Calculated properties

compound, case, theory, remark, +3/+1 CTL referenced to the VBM of amorphous In3GaZn2O8 [eV]
Al on In's site with added H near the interface of amorphous Al2O3 on amorphous In3GaZn2O8, 0.1 Å into the amorphous Al2O3 from interface 1, DFT-HSE06, one site in one model; the glass itself may hold the carrier; includes a wider rearrangement of the stack; its depth differs with its charge; this method missed its lab check, 0.81
defect complex of an oxygen vacancy and an added hydrogen atom near the a-HfO2/a-In3GaZn2O8 heterointerface, 2.0 Å into the a-HfO2 from interface 1, HISS, one site in one model; one charge is only metastable; the passivant doesn't stay bonded at the defect; its depth differs with its charge; the same calculation in HSE06 missed its lab check, 3.37